DFT results

formula; space group; system; method; ΔV/V_0 [%]
Ge4AsP3; I4mm; at 6 GPa; r2SCAN; -6.267
B2NP; P3m1; at 8 GPa; HSE06; -3.183
TaLaCa₂O₆; R-3; under 20 GPa; r2SCAN; -11.43
Au₂Pt₄CdMg₅; I4/mmm; under 5 GPa; r2SCAN; -3.702
PdV₈; I4/mmm; under 3 GPa; r2SCAN; -1.454
SnMg₂SiN₄; I-42m; under 5 GPa; r2SCAN; -2.801
CO₂; P4₂/mnm; under 6 GPa; HSE06+D3; -26.40
MgScNO; P4/mmm; at 10 GPa; r2SCAN; -4.679
AlGaO₃; R3m; under 0.5 GPa; rev-vdW-DF2; -0.782
HfZrN2O; I4mm; at 6 GPa; r2SCAN; -3.429
WSTe; R3m; at 0.5 GPa; rev-vdW-DF2; -1.113
MgZnO2; R3m; at 4 GPa; r2SCAN; -2.674
TiHf₂SiO₈; I-4m2; under 6 GPa; r2SCAN; -2.518
GeSiC₂; R3m; under 10 GPa; r2SCAN; -4.746
InScN₂; R-3m; under 5 GPa; r2SCAN; -2.352
GaIn₂N₃; P-3m1; under 20 GPa; r2SCAN; -7.927
KCsH₂I₄; I422; under 1 GPa; HSE06; -9.523
alpha-MgH₂; -; under 4.5 GPa; r2SCAN; -7.188
AlGaScN₃; I4mm; under 10 GPa; r2SCAN; -3.944
Pb2CdI6; P-31m; at 1.5 GPa; HSE06+D3; -9.642
Ga₂InP₂As; I-4m2; under 3 GPa; r2SCAN; -3.595
B4N2PAs; P3m1; at 12 GPa; r2SCAN; -5.192
Zr₂As; I4/mmm; under 8 GPa; r2SCAN; -5.397
ZnSnSe₂; R3m; under 4 GPa; r²SCAN+D3(BJ); -10.10
ZnSiN2; I-42d; at 1.5 GPa; r2SCAN; -0.659
Mg4Bi2AsPO12; Amm2; at 3 GPa; r2SCAN; -3.054
Zr3TiS8; R-3m; at 8 GPa; r²SCAN+D3(BJ); -13.21
AlB2As3; I-4m2; at 5 GPa; r2SCAN; -4.061
Ga3NAs2; P3m1; at 3 GPa; PBEsol; -3.300
GaInCa₂N₂; P4mm; under 6 GPa; r2SCAN; -6.285
CaCs₂H₂F₂; I4/mmm; under 2 GPa; r2SCAN; -6.722
Cu₃Ir₄; R3; under 20 GPa; r2SCAN; -6.130